| Crystal | Symmetry | Method | Frequency of the lowest Γ-point optical mode (negative values denote imaginary frequencies) [cm^-1] | Mean electronic dielectric constant ε_∞ | Direction-averaged n(0) |
|---|---|---|---|---|---|
| CaCd₂S₃ | C2/m, monoclinic | r2SCAN meta-GGA | 70.44 | 6.399 | 2.530 |